Calculated properties

W<sub>4</sub>Mn [I4/m, tetragonal]
functional: r²SCAN
fractional change in magnetic moment per fractional change in volume: 2.30
hydrostatic bulk modulus: 250 GPa

BaMg<sub>4</sub>Mn<sub>6</sub>O<sub>15</sub> [Im-3m, cubic]
functional: r²SCAN+U
fractional change in magnetic moment per fractional change in volume: 0.27
hydrostatic bulk modulus: 137 GPa

CrCo<sub>5</sub>Al<sub>6</sub> [Cmmm, orthorhombic]
functional: r²SCAN
fractional change in magnetic moment per fractional change in volume: 2.68
hydrostatic bulk modulus: 159 GPa

MnNi<sub>2</sub>Au [P4/mmm, tetragonal]
functional: r²SCAN
fractional change in magnetic moment per fractional change in volume: 0.55
hydrostatic bulk modulus: 171 GPa

SrCoNiSi<sub>2</sub> [I-4m2, tetragonal]
functional: r²SCAN
fractional change in magnetic moment per fractional change in volume: 0.81
hydrostatic bulk modulus: 64.5 GPa

LaFe<sub>2</sub>Ge<sub>2</sub> [I4/mmm, tetragonal]
functional: r²SCAN
fractional change in magnetic moment per fractional change in volume: 0.56
hydrostatic bulk modulus: 100 GPa

MnBPO [Pmc2<sub>1</sub>, orthorhombic]
functional: r²SCAN
fractional change in magnetic moment per fractional change in volume: 0.29
hydrostatic bulk modulus: 72.4 GPa

LaScTe<sub>2</sub> [R3m, rhombohedral]
functional: r²SCAN+rVV10
fractional change in magnetic moment per fractional change in volume: 5.48
hydrostatic bulk modulus: 62.5 GPa

Co<sub>2</sub>Ni<sub>5</sub>Pd<sub>5</sub> [C2/m, monoclinic]
functional: r²SCAN
fractional change in magnetic moment per fractional change in volume: 0.46
hydrostatic bulk modulus: 190 GPa

LaYCo<sub>2</sub> [Amm2, orthorhombic]
functional: r²SCAN
fractional change in magnetic moment per fractional change in volume: 0.78
hydrostatic bulk modulus: 40.7 GPa

Ti<sub>4</sub>In<sub>3</sub>Ga [P4/mmm, tetragonal]
functional: r²SCAN
fractional change in magnetic moment per fractional change in volume: 2.74
hydrostatic bulk modulus: 103 GPa

Tb<sub>6</sub>FeBi<sub>2</sub> [P-62m, hexagonal]
functional: r²SCAN+rVV10
remark: 4f moments left out
fractional change in magnetic moment per fractional change in volume: 0.78
hydrostatic bulk modulus: 59.2 GPa